PBEsol run on (101) surface of α-cristobalite SiO2 with 4.9 Q³ silanols/nm², band of the Si-O stretch of OH bonded to Si (mixed with the bend of OH bonded to Si; motion of the slab's own bonds; 6 modes per cell) at the reacting site before the step La-O-H* + HfCl4 → La-O-HfCl3* + HCl (earlier: LaCp3 binds at O-H and loses Cp as CpH, then H2O replaces the grafted group's Cp with OH, releasing CpH (twice)), computational cell 1.6 nm² in area (remark: such values missed their lab check in r2SCAN+rVV10; other bonds also changed, which the equation doesn't show) finished: intensity-weighted band center in the harmonic approximation = 874 1/cm